Calculated properties

At the r2SCAN with semicore states level, an O atom (bonded to 1 Ga and 2 Zn at 1.83 to 1.98 Å) in Ga-Zn-O in the amorphous phase (Ga:Zn at. ratio 1:1) (quenched structure 4, no defects) (remark: such values missed their lab check; a learned potential made the glass) shows a ¹⁷O quadrupolar coupling constant C_Q of 4.84 MHz.
According to PBEsol on r2SCAN geometries, vacancy-mediated migration of Ag in Ni2Al3 [P-3m1] (occupying the Al lattice site, associated with a missing Al atom) (remark: the same calculation in r2SCAN missed its lab check; an upper bound) has a Q at fixed vacancy concentration of 0.63 eV.
At the PBEsol ΔSCF on HSE06 geometries level, a Ge atom (bonded to 2 Si at 2.39 to 2.62 Å and 2 Ge at 2.45 to 2.51 Å; 3.5 Å from the defect's centre; 2.4 Å into the Si0.5Ge0.5 from the interface) at a Ge vacancy (charge -2; 4.9 Å into the Si0.5Ge0.5 from the interface) in a stack of pseudomorphic Si0.5Ge0.5 on Si(001) (remark: atoms' shifts narrowly missed their lab check; one small model of the interface) shows a Ge 2p core-level shift (CLS) referenced to the same atom in the defect-free cell of -0.71 eV, a Ge 2p chemical shift due to initial-state effects, relative to the same atom in the defect-free system of -0.58 eV and a final-state contribution to the Ge 2p core-level shift relative to the same atom without the defect of -0.13 eV.
According to LAK on r2SCAN geometries, a Zn atom (bonded to 5 O at 1.98 to 2.17 Å) in amorphous indium gallium zinc oxide with an atomic ratio of In:Ga:Zn = 3:1:1 (quenched structure 7, no defects) (remark: such values missed their lab check; a learned potential made the glass) has a ⁶⁷Zn NQCC (C_Q) of 23.7 MHz.
At the PBEsol ΔSCF on r2SCAN+rVV10 geometries level, a C atom (bonded to 2 H, N and C; C-N 1.46 Å, C-C 1.52 Å; one of 7 alike) of intact adsorbed Hf(NEt2)4 on amorphous SiO2 with a surface fluorine density of 4.1 nm⁻² (coverage = 0.69/nm2) (remark: its lab check passed, but had no case like this; one small patch, and a learned potential made the glass; the surface is metastable, as it has a lower form) shows a C 1s core-level binding energy (CLBE, from the surface's pre-adsorption vacuum level, aligned to one measured peak) of 291.13 eV.
At the rev-vdW-DF2 level, a single Na adatom on a MoSe2 monolayer (remark: the same calculation in r2SCAN+rVV10 missed its lab check on metal adatoms) shows an Eb of the adatom relative to the free atom (negative = bound) of -0.933 eV.
At the HSE06-D3(BJ)//r2SCAN+rVV10 level, the etch step (*Ge)2(*GeH)Ge• + NF3(g) → (*Ge)2(*GeH)GeF + NF2(g) (the dangling bond taking F from NF3) on Ge(100)-(2×1), with one H on each dimer atom (1.28 nm² cell) (remark: this method missed its lab check on barriers; semilocal DFT tends to lower or remove radicals' barriers) shows an intrinsic activation barrier (referenced to the adsorbed reactants) of 0.33 eV, a ΔE‡ measured from the separated reactants of 0.20 eV, an activation energy of the reverse reaction starting from the adsorbed products of 2.60 eV and a ΔE_overall (maximum of later-state minus earlier-state energy, incl. desorption) of 0.33 eV.
According to r2SCAN, interstitial O (O_i) diffusion in nickel monosilicide (NiSi) [Pnma] (highest saddle point along the three-dimensional migration path, O adjacent to 1 Si and 2 Ni) has a d_min(O-Si) of 1.66 Å, a d_min(O-Ni) of 1.89 Å, a d(O–nearest ideal Si site) of 1.15 Å and a site-to-site distance d for the O jump of 0.92 Å.
According to RPBE-D3//r2SCAN+rVV10, O3 adsorbed on bare tetragonal SrTiO3(001), TiO2-ended (coverage 0.83 per nm², intact) (remark: the gap nearly closes, so it's sensitive to the cell and method; the real surface's reconstruction is left out) has a ΔE_ads (negative means binding) of -0.74 eV.
According to PBE0-D3(BJ)//ωB97X-D3(BJ), an intermediate of the gas-phase ligand exchange Mo(CH3)3F3 + Al(CH3)3 → Mo(CH3)4F2 + Al(CH3)2F (singlet, with both the old and the new bonds) (remark: not checked against measurements) has an enthalpy change from the free reactants at 298 K of -76.3 kJ mol⁻¹.
At the optB88-vdW//rev-vdW-DF2 level, H atom transfer from adsorbed CH2NH2 to the Si-terminated Mo5Si3(110) surface, leaving CHNH2* (remark: not checked against measurements) shows a reaction energy E_rxn, non-interacting separate adsorbates of -0.02 eV.
At the TASK level, C_O + F near the interface of amorphous Al2O3 on amorphous InGaZnO4 (within non-crystalline InGaZnO4, 2.8 Å from interface no. 1) (remark: one site in one model; the glass itself may hold the carrier; includes a wider rearrangement of the stack; an unsure charge correction; the same calculation in HSE06 missed its lab check) shows an Et − Ev (+5/+3), a-InGaZnO4 of 1.79 eV.